Calculated properties

## Co$_{3}$FeSe$_{4}$ (Cm)
HSE06 results
computed smallest direct band-gap energy E$_{g}$,dir: 1.94 eV

## MnAgZn$_{6}$ (P4/mmm)
r2SCAN results
CIE 1976 lightness: 85
colour parameter a*: 0.00
CIELAB b*: 2
chroma (C*$_{ab}$): 2

## Tl$_{3}$Nd$_{2}$YTe$_{6}$ (C2/m)
r2SCAN+rVV10 results
average Bader volume of Tl: 32.1 Å3
average Bader volume of Nd: 21.5 Å3
average Bader volume of Y: 16.8 Å3
average Bader volume of Te: 44.6 Å3

## SrPt$_{3}$In$_{3}$ (P6$_{3}$/m)
r2SCAN results
ρλ product along the least favorable axis: 63.4 ×10⁻¹⁶ Ω m²

## WRhPt$_{4}$ (Pmmm)
r2SCAN results
cell volume per atom: 15.0 Å3/atom

## ScMg$_{2}$Bi (P4/mmm)
r2SCAN results
cell volume per atom: 23.3 Å3/atom

## Y$_{3}$In$_{4}$ (R$\bar{3}$)
r2SCAN results
formation energy from the elements: -0.58 eV per atom

## C$_{2}$H$_{3}$KN$_{8}$O$_{2}$ (P$\bar{1}$)
r2SCAN with spin–orbit coupling results
spin-splitting energy ΔE (VB): 0.00 meV
linear spin-splitting coefficient for holes: 0.00 eV Å
conduction-band spin splitting: 0.00 meV
SOC-induced spin-splitting parameter α (conduction band): 0.00 eV Å